Formula	Symmetry	Functional	Remark	Result
γ-BIBO	P2₁/c, No. 14	r2SCAN	-	percent change of axes for 1 percent of volume (a) 0.31; percent change of axes for 1 percent of volume (b) 0.27; percent change of axes for 1 percent of volume (c) 0.41
BaNdMn₂O₅	P4/mmm, No. 123	r²SCAN+U	In frozen waves, with the same functional and other k-points, the mode nearest to the one at 178 cm⁻¹ lies at 191, so that frequency is doubtful	percent change of axes for 1 percent of volume (a) 0.23; percent change of axes for 1 percent of volume (c) 0.54
Sc₆NiTe₂	P6̄2m, No. 189	r2SCAN	-	percent change of axes for 1 percent of volume (a) 0.31; percent change of axes for 1 percent of volume (c) 0.38
Sr₆CdHf(BO₃)₆	R3̄, No. 148	r2SCAN	-	percent change of axes for 1 percent of volume (a) 0.41; percent change of axes for 1 percent of volume (c) 0.18